Calculated properties

* MgPd5 (space group Cmmm), -1.2% biaxial strain in the (001) plane: r²SCAN volume 14.9 Å³ per atom
* Mn5FeAl3 (space group Fmm2, #42): PET-OMat-S (machine-learned potential) shear modulus (Hill average) 123.6 GPa, Young's modulus (Hill average) 302.4 GPa, highest zone-centre vibration of the computed cell 378.1 cm⁻¹, energy of mixing from Mn2Al and Fe2Al in the I4/mmm structure 19.56 meV/atom, Poisson's ratio (Hill average) 0.224, longitudinal speed of sound in a polycrystal 7.250 km/s
* AlLa2Y (space group P4/mmm): PBEsol elastic constant C44 33.59 GPa
* Rb2PtS2 (space group Immm, #71): HSE06 calculated smallest direct gap 3.025 eV
* SrZn2Cl6 (space group C2/m, #12): PBEsol volume 28.0 Å³ per atom
* SrMgTl2 (space group Fm-3m, #225): LDA volume 26.2 Å³ per atom
* Hg2SnGeAs4 (space group I-42m, #121): r²SCAN density of states within about 0.2 eV of the Fermi level 0.095 states/eV per atom
* YNiB2 (space group Amm2, #38), cell parameters taken from YNiC2: HSE06 lowest optical phonon at the zone centre (negative if imaginary) 149.7 cm⁻¹